Simulation summary

LAK on r2SCAN geometries predicts that GaAs (F-43m) with Sn on 3.12% of the As sites (6.9×10²⁰ cm⁻³) (periodic array of neutral dopants, at the undoped r2SCAN lattice, no spin-orbit coupling) (remark: the same calculation in HSE06 missed its lab check) has a calculated shift in band-gap energy when the undoped host is given as many holes, balanced by a uniform negative background charge of 0.000 eV, a shift of the absorption edge to higher energy in the dopant-free host with the same number of holes in jellium of 0.414 eV, an optical effective mass for the same hole doping modelled by a uniform neutralising background instead of dopants of 0.427 m_e and an unscreened plasma energy of the undoped host at the same hole concentration with a jellium background of 1.49 eV. LAK on r2SCAN geometries gives heavily B-doped diamond (Fd-3m, doping concentration 5.5 × 10²¹ cm⁻³, 3.12% of C lattice sites) (periodic dopants in charge state q = 0, undoped lattice parameters from r2SCAN, w/o SOC) (remark: the same calculation in HSE06 missed its lab check) a calculated shift in band-gap energy when the undoped host is given as many holes, balanced by a uniform negative background charge of 0.054 eV, an optical effective mass for the same hole doping modelled by a uniform neutralising background instead of dopants of 0.549 m_e and an unscreened plasma energy of the undoped host at the same hole concentration with a jellium background of 3.73 eV. TASK on r2SCAN geometries predicts that c-SrTiO3:La (Pm-3m) with La_Sr on 6.25% of Sr sites, 1.0×10²¹ cm⁻³ (periodic dopants in charge state q = 0, undoped lattice parameters from r2SCAN, w/o SOC) (remark: the same calculation in HSE06 missed its lab check; forms that distort the whole host were lower) has a calculated shift in band-gap energy when the undoped host is given as many electrons, balanced by a uniform positive background charge of 0.101 eV, an electron optical mass in the jellium-doped pure host at equal carrier density of 0.763 m_e and an intraband plasma frequency of the pure host at equal electron doping with a homogeneous neutralizing background of 1.38 eV. DFT (r2SCAN) predicts that chlorine-doped cubic-phase ZnS (F-43m) (Cl on 3.12% of S sites, 8.0×10²⁰ Cl atoms per cm³) (periodic dopants in charge state q = 0, undoped lattice parameters from r2SCAN, w/o SOC) (remark: the same calculation in HSE06 missed its lab check) has a calculated shift in band-gap energy when the undoped host is given as many electrons, balanced by a uniform positive background charge of -0.018 eV.